First-principles data

Formula, Space group, System, Theory, Remark, Result
Rb2AsI5, I4mm, -, r2SCAN, -, mean electron mass 0.56 m_e
ZrNiSi2, P4/nmm, -, r²SCAN-L, -, density of states within about 0.2 eV of the Fermi level 0.640 states/eV per atom
WRu3Ge4, R3, -, optB88-vdW, -, density of states within about 0.2 eV of the Fermi level 0.744 states/eV per atom
CaScSb, I4/mmm, -, LDA, -, volume 25.5 Å³/atom
La4O4TeS, Cmmm, -, MVS, -, theoretical smallest direct gap 3.114 eV
SnSi3Ge4, Pm, -, r2SCAN, -, lattice constant a 5.704 Å; lattice constant b 4.024 Å; lattice constant c 8.051 Å; density 4.434 g/cm³; mean distance to the nearest neighbour 2.422 Å; β of the conventional cell 90.05 °
K2GaCl5, I4mm, -, BLYP, -, highest zone-centre vibration of the computed cell 330.0 cm⁻¹
Cs2KCdF6, C2/m, -, PBEsol, -, energy of formation -2.34 eV/atom
Sr2MgTeO6, C2/m, -, MACE-MPA-0+D3(BJ) (machine-learned potential), -, energy of formation -2.60 eV/atom
Al3BN2P2, P-4m2, -, LDA, -, lowest optical phonon at the zone centre (negative if imaginary) 168.8 cm⁻¹
Ta2NbTiN4, Pmm2, -, PBEsol, -, density of states within about 0.2 eV of the Fermi level 0.446 states/eV per atom; shear modulus (Hill average) 218.5 GPa; Young's modulus (Hill average) 536.8 GPa; Poisson's ratio (Hill average) 0.229; longitudinal speed of sound in a polycrystal 7.451 km/s; transverse speed of sound in a polycrystal 4.420 km/s
Ba2CaH6, P-3m1, -, TM, -, theoretical smallest direct gap 2.527 eV
Ca2Zn2Al, Immm, -, PET-MAD-S 1.6 (machine-learned potential), -, shear modulus (Hill average) 26.64 GPa; Young's modulus (Hill average) 65.92 GPa; Poisson's ratio (Hill average) 0.237; longitudinal speed of sound in a polycrystal 4.726 km/s; transverse speed of sound in a polycrystal 2.774 km/s; elastic Debye temperature 322.8 K
Ta2CrCo, Fm-3m, -, PBEsol, -, elastic constant C12 170.1 GPa; elastic constant C44 81.11 GPa; largest spin moment on one atom 0.942 μB; Poisson's ratio (Hill average) 0.334; longitudinal speed of sound in a polycrystal 5.067 km/s; transverse speed of sound in a polycrystal 2.530 km/s
Cd3Se2Te, P3m1, -, PBEsol, without LO-TO splitting, top optical phonon 189 cm-1
Nb2MoS6, Cm, -, r²SCAN+D3(BJ), -, mean distance from Nb to its 6 nearest neighbours 2.459 Å
MnCoNiTl, F-43m, on the lattice of MnCoNiSn, HSE06, -, net moment 1.49 μB/atom
Ge2SnS2Te, P3m1, -, HSEsol+SOC, -, theoretical smallest direct gap 0.480 eV
TaRu3Ge2, P4/mmm, +0.8% uniaxial strain along [001], PBEsol, -, volume 14.1 Å³/atom
Y2CoGa3, Cm, -, PET-OMat-S (machine-learned potential), -, volume 19.3 Å³/atom
PdGe, P213, -, SevenNet-0 (machine-learned potential), without LO-TO splitting, top optical phonon 228 cm-1
Na2ZrO3, C2/c, -, HSE06, -, theoretical smallest direct gap 5.349 eV
Mg4ZrSnO8, P2/m, -, SOGGA, -, bulk modulus 142 GPa
LiCu3TiSe4, P-43m, -, r2SCAN, -, energy of formation -0.83 eV/atom